According to r2SCAN+rVV10, substitutional Ga on the B site (Ga_B) in freestanding monolayer h-BN (remark: depends on the cell's size; not checked against measurements) has a formation energy when neutral (from solid Ga and α-B) of 4.28 eV.

At the rev-vdW-DF2 level, a vacancy of Se in free-standing monolayer WSe2 (2H) under 2% biaxial compression (remark: not checked against measurements) shows a formation energy when neutral (from solid Se) of 2.27 eV, a formation energy when neutral (W-rich) of 1.55 eV and a formation energy when neutral (Se-rich) of 2.27 eV.

According to rev-vdW-DF2, Ge on In's site beside a vacancy of Se in free-standing monolayer InSe (remark: not checked against measurements) has a formation energy when neutral (from diamond-structure Ge, solid In and solid Se) of 2.83 eV.

According to r2SCAN+rVV10, free-standing 1T-ZrSe2 monolayer with Se at the Zr site (remark: depends on the cell's size; not checked against measurements) has a formation energy when neutral (from solid Se and hcp Zr) of 5.53 eV, a formation energy when neutral (Zr-rich) of 7.77 eV and a formation energy when neutral (Se-rich) of 1.05 eV.

At the hybrid DFT (HSE06) level, substitutional defect Cu_Mo in an unsupported 2H-MoS2 sheet one monolayer thick (remark: not checked against measurements) shows a formation energy when neutral (from fcc Cu and bcc Mo) of 6.47 eV.

According to r2SCAN+rVV10, an adatom of K on free-standing monolayer 1T-HfS2 (remark: depends on the cell's size; not checked against measurements) has a formation energy when neutral (from bcc K) of -1.96 eV.

According to hybrid DFT (HSE06), W on Mo's site in free-standing monolayer 2H-MoTe2 (remark: a lower bound, as the guest's own compounds aren't counted; not checked against measurements) has a formation energy when neutral (Mo-rich, with W from bcc W) of 0.60 eV and a formation energy when neutral (Te-rich, with W from bcc W) of -0.40 eV.

According to hybrid DFT (HSE06), Ti on Mo's site beside an adatom of H in free-standing monolayer 2H-MoSe2 (remark: the same atoms are lower as another defect; not checked against measurements) has a formation energy when neutral (from hcp Ti, H2 gas and bcc Mo) of 0.15 eV.

According to rev-vdW-DF2, the W vacancy–H adatom complex in freestanding monolayer 2H-WS2 (remark: a lower bound, as the guest's own compounds aren't counted; not checked against measurements) has a formation energy when neutral (W-rich, with H from H2 gas) of 6.11 eV and a formation energy when neutral (S-rich, with H from H2 gas) of 3.62 eV.

According to hybrid DFT (HSE06), the opposite-side Se divacancy in free-standing 1T-phase monolayer PtSe2 (remark: depends on the cell's size; a hybrid suits the metal reservoir poorly; not checked against measurements) has a formation energy when neutral (from solid Se) of 4.62 eV, a formation energy when neutral (Pt-rich) of 3.06 eV and a formation energy when neutral (Se-rich) of 4.62 eV.

At the r2SCAN+rVV10 level, O on Sb's site in free-standing monolayer antimonene (buckled honeycomb) (remark: depends on the cell's size; not checked against measurements) shows a formation energy when neutral (from O2 gas and solid Sb) of -0.63 eV and a formation energy when neutral (with Sb from the monolayer itself and the rest from the elements) of -0.44 eV.

At the rev-vdW-DF2 level, Sn substituting for Ga in free-standing monolayer GaSe (remark: a lower bound, as the guest's own compounds aren't counted; not checked against measurements) shows a formation energy when neutral (Ga-rich, with Sn from α-Sn) of 1.52 eV and a formation energy when neutral (Se-rich, with Sn from α-Sn) of 0.47 eV.

According to r2SCAN+rVV10, a vacancy of S beside a vacancy of S in the same plane in free-standing monolayer 1T-SnS2 (remark: the same atoms are lower as another defect; not checked against measurements) has a formation energy when neutral (from α-S) of 3.62 eV, a formation energy when neutral (Sn-rich) of 2.24 eV and a formation energy when neutral (S-rich) of 3.62 eV.

According to rev-vdW-DF2, Br substituting for S in free-standing monolayer GaS (remark: not checked against measurements) has a formation energy when neutral (from solid Br and α-S) of 1.68 eV.